First-principles data

With r2SCAN+SOC, we obtain for the (0001) surface of Zn3Zr in P63/mmc, #194 (6.5 Å film) (remark: doubtful) a density of states within about 0.2 eV of the Fermi level of 0.571 states/eV per atom.

Calculations on the (11-20) surface of In3AlP4 in R-3m (7.6 Å film) with hybrid DFT (HSE06) yield a density of states within about 0.2 eV of the Fermi level of 0.327 states/eV per atom.

Calculations on the (100) surface of PdPt2B in Cmcm, #63 (8.4 Å film) with DFT (LDA) yield a density of states within about 0.2 eV of the Fermi level of 0.563 states/eV per atom.

With DFT-PBEsol, we obtain for the (001) surface of CrAu8Ag2 in P-1 (22.7 Å film) (remark: not the ground state) a density of states within about 0.2 eV of the Fermi level of 0.358 states/eV per atom, a spin polarisation near the Fermi level of 17.93 % and a largest spin moment on one atom of 3.659 μB.

With vdW-DF3-opt1, we obtain for the (110) surface of Al2InTi3 in P4/mmm, #123 (8.1 Å film) a density of states within about 0.2 eV of the Fermi level of 1.168 states/eV per atom.

With DFT-PBEsol, we obtain for MoW2Nb2 in Fmm2, #42 a density of states within about 0.2 eV of the Fermi level of 0.534 states/eV per atom.

Calculations on the (100) surface of Pb2AlTi5 in I4/mcm, #140 (10.6 Å film) with DFT (r2SCAN) yield a density of states within about 0.2 eV of the Fermi level of 1.242 states/eV per atom.

With DFT (r2SCAN), we obtain for a (100) surface slab of NiPtFe (about 8 Å thick (on the ordered crystal's own axes)) a density of states within about 0.2 eV of the Fermi level of 0.787 states/eV per atom, a spin polarisation near the Fermi level of -62.08 % and a largest spin moment on one atom of 3.267 μB.